DFT results

Task: estimate the LDA result for GaAuTe2 (I4/mcm) (remark: doubtful: it includes the strain energy of another functional's geometry).
Answer: formation energy from the elements 0.11 eV per atom